LAK ΔSCF on r²SCAN geometries gives the nearest metal to an H on metal at an O vacancy holding one H (charge -1; with two electrons trapped on metals) in InGaZnO₄ (amorphous, quench rate = 3 K/ps) (remark: not checked against measurements; a learned potential made the glass; some sites may ionize in a larger cell; most sites are probably less stable than at charge +1) a 1σ width of the In 3d core-level shift (CLS) distribution for the 6 sites where that species is In of 0.32 eV.